According to PBEsol+D3(BJ), monoclinic Mg$_{2}$Sn$_{2}$PAs$_{3}$ [Cc] (remark: doubtful: it includes the strain energy of another functional's geometry) has an E$_{f}$ of -0.18 eV atom⁻¹. According to EAM (force field), trigonal Ti-W-Mo-Co compound Ti$_{2}$WMoCo$_{8}$ [P3m1] (at a pressure of 6 GPa) has a cell volume per atom of 12.6 Å3/atom. According to r2SCAN, orthorhombic Hf$_{2}$Pd$_{2}$SiGe$_{3}$ [Amm2] has an E$_{f}$ of -0.42 eV atom⁻¹. At the PBEsol level, MnFe4Pt3Ni4 [Pmmm] shows a cell volume per atom of 12.2 Å3/atom.